crystal & symmetry & theory & result \\
\hline
Hf3TiZn8 & P3m1 & r²SCAN & partial DOS of Hf 5d states at EF per eV and Hf atom 0.71; partial DOS of Ti 3d states at EF per eV and Ti atom 0.66; partial DOS of Zn 3d states at EF per eV and Zn atom 0.011 \\
Y2In5Ga & Pbam & r²SCAN & partial DOS of Y 4d states at EF per eV and Y atom 0.57; partial DOS of In 5s states at EF per eV and In atom 0.12; partial DOS of In 5p states at EF per eV and In atom 0.27; partial DOS of Ga 4s states at EF per eV and Ga atom 0.13; partial DOS of Ga 4p states at EF per eV and Ga atom 0.29 \\
HoIn3 & Pm-3m, no. 221 & r²SCAN & partial DOS of Ho 5d states at EF per eV and Ho atom 0.55; partial DOS of In 5s states at EF per eV and In atom 0.14; partial DOS of In 5p states at EF per eV and In atom 0.28 \\
Cs3P2 & C2/c & r²SCAN+rVV10 & partial DOS of P 3p states at EF per eV and P atom 0.82 \\
Sc2HfNi3 & Cmmm, no. 65 & r²SCAN & partial DOS of Sc 3d states at EF per eV and Sc atom 0.61; partial DOS of Hf 5d states at EF per eV and Hf atom 0.67; partial DOS of Ni 3d states at EF per eV and Ni atom 0.50 \\
In4Ga2Bi & Cmmm, no. 65 & r²SCAN & partial DOS of In 5s states at EF per eV and In atom 0.14; partial DOS of In 5p states at EF per eV and In atom 0.25; partial DOS of Ga 4s states at EF per eV and Ga atom 0.077; partial DOS of Ga 4p states at EF per eV and Ga atom 0.30; partial DOS of Bi 6s states at EF per eV and Bi atom 0.040; partial DOS of Bi 6p states at EF per eV and Bi atom 0.54 \\
La3Al4Ge4 & C2/m & r²SCAN & partial DOS of La 5d states at EF per eV and La atom 0.44; partial DOS of La 4f states at EF per eV and La atom 0.081; partial DOS of Al 3p states at EF per eV and Al atom 0.17; partial DOS of Ge 4s states at EF per eV and Ge atom 0.036; partial DOS of Ge 4p states at EF per eV and Ge atom 0.16 \\
C15 CaNi2 & Fd-3m, no. 227 & r²SCAN & partial DOS of Ca 3d states at EF per eV and Ca atom 0.21; partial DOS of Ni 3d states at EF per eV and Ni atom 0.79 \\
ScAu2Al & P63/mmc, no. 194 & r²SCAN & partial DOS of Sc 3d states at EF per eV and Sc atom 0.94; partial DOS of Au 5d states at EF per eV and Au atom 0.13; partial DOS of Al 3p states at EF per eV and Al atom 0.54 \\
Y3MgC4 & Immm, no. 71 & r²SCAN & partial DOS of Y 4d states at EF per eV and Y atom 0.35; partial DOS of C 2p states at EF per eV and C atom 0.28 \\
Nb2Ru5Ge & Pbam & r²SCAN & partial DOS of Nb 4d states at EF per eV and Nb atom 0.28; partial DOS of Ru 4d states at EF per eV and Ru atom 0.79; partial DOS of Ge 4s states at EF per eV and Ge atom 0.036; partial DOS of Ge 4p states at EF per eV and Ge atom 0.16 \\
La2RuRh3 & P63/mmc & r²SCAN & partial DOS of La 5d states at EF per eV and La atom 0.25; partial DOS of La 4f states at EF per eV and La atom 0.045; partial DOS of Ru 4d states at EF per eV and Ru atom 0.85; partial DOS of Rh 4d states at EF per eV and Rh atom 0.37 \\